We ran WC on FePt5 [P4/mmm] and found that its DOS near EF (about ±0.2 eV) is 1.314 states/eV per atom, its degree of spin polarisation around EF is 3.49 % and its highest spin moment of any atom is 2.918 Bohr magnetons.

We ran BEEF-vdW on Ba2HfTaO6 [P4/mmm] and found that its DOS near EF (about ±0.2 eV) is 0.261 states/eV per atom.